* K2Li2Se4U (space group C2/m, monoclinic), 300 K: r2SCAN+rVV10 cubic force at classical thermal amplitudes (% of harmonic) 23, 100 × τ_4ph⁻¹/τ_total⁻¹ for heat-carrying modes 11, coherence contribution to lattice thermal conductivity in percent 5
* Ba2Ge2MgO7 (space group P-421m, tetragonal), 300 K: r2SCAN meta-GGA cubic force at classical thermal amplitudes (% of harmonic) 16, 100 × τ_4ph⁻¹/τ_total⁻¹ for heat-carrying modes 9, coherence contribution to lattice thermal conductivity in percent 15
* Sr2P2S6 (space group P21/c), at 300 K: r2SCAN meta-GGA cubic force at classical thermal amplitudes (% of harmonic) 16, 100 × τ_4ph⁻¹/τ_total⁻¹ for heat-carrying modes 7, coherence contribution to lattice thermal conductivity in percent 8
* BaO7Si2Zr (space group P21/c, monoclinic), 600 K: r2SCAN meta-GGA cubic force at classical thermal amplitudes (% of harmonic) 19, 100 × τ_4ph⁻¹/τ_total⁻¹ for heat-carrying modes 13, coherence contribution to lattice thermal conductivity in percent 31
* Ca2N4SrW (space group Pmn21, orthorhombic), 600 K: r2SCAN meta-GGA cubic force at classical thermal amplitudes (% of harmonic) 21, 100 × τ_4ph⁻¹/τ_total⁻¹ for heat-carrying modes 9, coherence contribution to lattice thermal conductivity in percent 11
* orthorhombic bismuth(III) sulfide, 300 K: r2SCAN+rVV10 cubic force at classical thermal amplitudes (% of harmonic) 18, 100 × τ_4ph⁻¹/τ_total⁻¹ for heat-carrying modes 9, coherence contribution to lattice thermal conductivity in percent 17
* Cd2SnSiP4 (space group I-4), at 300 K: r2SCAN meta-GGA cubic force at classical thermal amplitudes (% of harmonic) 17, 100 × τ_4ph⁻¹/τ_total⁻¹ for heat-carrying modes 11, coherence contribution to lattice thermal conductivity in percent 0.00
* HfLa2O5 (space group Cmcm, orthorhombic), 600 K: r2SCAN meta-GGA cubic force at classical thermal amplitudes (% of harmonic) 21, 100 × τ_4ph⁻¹/τ_total⁻¹ for heat-carrying modes 13, coherence contribution to lattice thermal conductivity in percent 18